DFT results

Compound; Space group; Case; Functional; Remark; Result
V10InGa; C2/m; +2% biaxial strain in the (100) plane, other dimensions held; r2SCAN; -; "density of states within about 0.4 eV of the Fermi level 0.969 states/eV per atom; energy relative to the unstrained cell 13.90 meV/atom; mean in-plane stress, positive in tension 7.496 GPa"
rhombohedral FeRh2In; R-3m; +1% (0001) biaxial strain; PBEsol; not the ground state; "density of states within about 0.4 eV of the Fermi level 0.931 states/eV per atom; highest zone-centre vibration of the computed cell 214.2 cm⁻¹; largest spin moment on one atom 3.321 μB; energy relative to the unstrained cell 3.026 meV/atom; mean in-plane stress, positive in tension 3.283 GPa"
monoclinic ordered La3Al1.5Ga0.5Ge; C2; -; HSE03; -; "density of states within about 0.4 eV of the Fermi level 0.760 states/eV per atom; energy of mixing from La2AlGa and La2AlGe in the Amm2 structure -3.719 meV/atom"
L10 AgPd; P4/mmm; 1 + 1 superlattice; LDA; -; density of states within about 0.4 eV of the Fermi level 0.654 states/eV per atom
monoclinic FePtNi10; C2/m; -; LDA; -; "density of states within about 0.4 eV of the Fermi level 1.349 states/eV per atom; spin polarisation near the Fermi level -54.39 %; largest spin moment on one atom 2.915 μB"
Ca2La2Zn; Cmcm; -; vdW-DF3-opt1; -; "density of states within about 0.4 eV of the Fermi level 1.201 states/eV per atom; energy of mixing from Ca4Zn and La4Zn in the I4/mmm structure 51.21 meV/atom"
Cu4AlGaS6; Cm; +2.4% biaxial strain in the (001) plane, other dimensions held; MS-B86bl; -; density of states within about 0.4 eV of the Fermi level 0.559 states/eV per atom
monoclinic Sc6InBi2S3; C2/m; -; r2SCAN; -; density of states within about 0.4 eV of the Fermi level 0.609 states/eV per atom